Computed values

[rev-vdW-DF2] CF4/Mo(110) adsorption system (remark: this method missed its lab check on binding energies): harmonic-oscillator adsorption free energy at 10 Pa, 200 °C = 0.90 eV, harmonic-oscillator adsorption free energy at 10 Pa, 300 °C = 1.11 eV, harmonic-oscillator adsorption free energy at 10 Pa, 400 °C = 1.31 eV